First-principles data

DFT-r2SCAN run on antipolar orthorhombic (Pbca) ZrO2 with Ca on 3.12% of the cation sites and W on 3.12% of the cation sites, stress-free, one quasi-random Zr30CaWO64 cell (remark: not checked against measurements) finished: shortest pseudocubic lattice parameter = 5.048 Å, intermediate axis length of the pseudocubic unit cell = 5.103 Å, longest pseudocubic lattice parameter = 5.268 Å
PBEsol ΔSCF on r2SCAN+rVV10 geometries run on clean m-ZrO₂(001), O atom (in ClMoO2; bonded to Mo, and to Zr of the surface; O-Mo 1.78 Å, O-surface Zr 2.14 Å) of reacted MoO2Cl2 (split into ClMoO2 (on O and Zr) and Cl (on Zr)), adsorbate coverage of 0.93 per nm² (remark: its lab check passed, but had no case like this; the surface is metastable, as it has a lower form; other products may be lower) finished: O 1s binding energy (referenced to the vacuum level of the adsorbate-free surface, calibrated to one measured line) = 536.80 eV, O 1s chemical shift referenced to the substrate's own O 1s line = 0.98 eV
ωB97M-V/SMD//B3LYP-D4 run on second intermediate formed during Si–N scission of the Si3N4 model cluster SiF₃-N(SiH₃)₂ by HF₂⁻ in water, 4 further explicit waters, etchant at 1 mol/L, associative path; at this point: adduct finished: Wiberg bond index of the Si–N bond to the leaving group = 0.58, net atomic charge of the silicon centre from intrinsic atomic orbitals = 1.94 e, IAO atomic charge on the departing N atom = -1.33 e
r2SCAN with semicore states run on amorphous In-Zn oxide (In:Zn = 2:1), O atom (bonded to 3 In and 1 Zn at 2.09 to 2.33 Å), defect-free, quenched sample 8 (remark: such values missed their lab check; a learned potential made the glass) finished: NQCC C_Q for ¹⁷O = -3.12 MHz